- ZnBeS2 (I-42d): an optimally tuned hybrid (PBE-based, with a spin-orbit correction) theoretical smallest vertical gap minus fundamental gap at the optimally tuned hybrid level 0.00 eV
- Ni₂CaO₄ (Pbcm), (100) surface: r2SCAN surface energy σ 0.98 J/m^2
- Al₉Ir₃Sc₂ (C2/c): r2SCAN mass density 6.79 g/cm³, formation energy ΔEcp relative to the most competing phases -69 meV/atom, E_coh 5.31 eV/atom, density of states at the Fermi level 0.33 per eV per atom
- Ag7ZnGa7RhTe4S12 (P1): r2SCAN formation energy from the elements -0.50 eV/atom
- Zr₂CO (I4₁/amd), (102) surface: r2SCAN surface energy σ 2.02 J/m^2
- CaY3Ni4 (P3m1): a learned potential, on a structure that the potential relaxed and DFT didn't MLIP-relaxed volume (no DFT relaxation) 23.03 Å3/atom, formation energy from a machine-learning potential on its own relaxed structure without DFT relaxation -0.243 eV/atom, ΔE_MLIP vs. competing phases (MLIP-relaxed, not DFT-relaxed) 139 meV/atom
- La₂Si (I4/mcm): r2SCAN bulk elastic modulus 47 GPa
- Y3Pt5Se (Pmmn): r2SCAN elongation ratio of the Wulff shape 1.03, degree of flatness of the equilibrium particle shape 2.71, area fraction of the dominant facet family in the Wulff shape 57 %, ⟨γ⟩_Wulff 0.77 J/m^2, formation energy at a particle size of 5 nm -1.077 eV/atom, sphericity of the equilibrium crystal shape 0.76
- 3R-AlAgO₂, Heᵢ defect: r2SCAN Δμ_tot of the cell upon incorporation of a single He atom 0.00 μ_B
- Ga₂Pt₂Ba₅O₅ (P4/nmm), (001) surface: r2SCAN work function φ 1.24 eV
- ZnTa₃Si₅ (C2): LDA magnetic moment per atom 0.00 Bohr magnetons per atom
- Lu2Se3 (R-3m): r²SCAN+D4 mean atomic volume 27.0 Å3/atom